First-principles data

RbBaNbO4 (Pnma) was studied in G0W0 with the Bethe-Salpeter equation (from r2SCAN), where its calculated optical energy gap from BSE on top of G0W0 equals 5.70 eV, its lowest G₀W₀-BSE excitation energy at Q = 0 equals 5.70 eV and its calculated binding energy of the exciton associated with the optical gap equals 0.92 eV.
CaBe(CO3)2 (C2/c) was studied in G0W0 with the Bethe-Salpeter equation (from r2SCAN) (remark: estimated for the indirect exciton, with the direct one at 6.12 eV), where its calculated optical energy gap from BSE on top of G0W0 equals 5.96 eV.
Cs5GeO3(NH)(NH2) (C2/m) was studied in G0W0 with the Bethe-Salpeter equation (from r2SCAN), where its calculated optical energy gap from BSE on top of G0W0 equals 3.21 eV, its lowest G₀W₀-BSE excitation energy at Q = 0 equals 3.22 eV and its calculated binding energy of the exciton associated with the optical gap equals 0.71 eV.
Li$_{4}$Be$_{3}$O$_{5}$ (#44) was studied in G0W0 with the Bethe-Salpeter equation (from r2SCAN), where its calculated optical energy gap from BSE on top of G0W0 equals 8.45 eV, its lowest G₀W₀-BSE excitation energy at Q = 0 equals 8.48 eV and its calculated binding energy of the exciton associated with the optical gap equals 0.84 eV.